First-principles data

Task: estimate the DD-PBE0 on HSE06 geometries result for Mg_{C}–S_{C} in cubic diamond (C) (charge -1, spin 1/2, about Cs symmetry, nucleus: S with 3 C at 1.71 to 1.84 Å and 1 Mg at 2.12 Å, part of the defect and with the most spin) (remark: this charge is never the stable one; probably depends on the cell's size; the isotropic part lacks core polarization).
Answer: isotropic ³³S hyperfine constant 21.8 MHz and b(³³S) [A∥ = a + 2b] 23.0 MHz